First-principles data

We ran DFT (PBEsol) on an omega-phase Ti(0001) slab (film thickness 12.1 Å) and found that its surface energy is 2.04 J/m². Measurements on Ti (P63/mmc) find a mean surface energy of 1.7 J/m².
We ran DFT (PBE) on an AlGaP<sub>2</sub>(11-20) slab (R3m, rhombohedral) (film thickness 5.8 Å) (remark: doubtful: it includes the strain energy of another functional's geometry) and found that its surface energy is 0.90 J/m².
We ran PET-MAD-S 1.6 (machine-learned potential) on the (0 1 0) surface plane of thenardite (Na<sub>2</sub>SO<sub>4</sub>) (film thickness 4.9 Å) and found that its surface energy is 0.35 J/m².
When an AlGaInN<sub>3</sub>(11-20) slab (P3m1, trigonal) (film thickness 8.1 Å) is calculated with DFT (PBEsol), the surface energy is 1.62 J/m².